- 4H-silicon carbide, S_C-V_C pair, 4H polytype, charge +1, spin 1/2, on the hexagonal site of C and the quasi-cubic site of C, about Cs symmetry, nucleus: C with 4 Si at 1.85 to 1.89 Å, 1.89 Å from the atom with the most spin, mean of 2 alike: HSE06 principal ¹³C hyperfine coupling constant of smallest magnitude 4.16 MHz, intermediate-magnitude principal value of the ¹³C hyperfine tensor 4.59 MHz, principal ¹³C hyperfine coupling constant of largest magnitude 10.4 MHz, core polarisation term of the ¹³C isotropic HFCC -1.60 MHz